Simulation summary

crystal	symmetry	theory	reflectance at 450 nm [%]	reflectance at 550 nm [%]	reflectance at 633 nm [%]	reflectance at 650 nm [%]
monoclinic PtCu3Zn	C2/m	r²SCAN	56	60	66	67
Sc2RuCu	Fm-3m	r²SCAN	42	47	49	50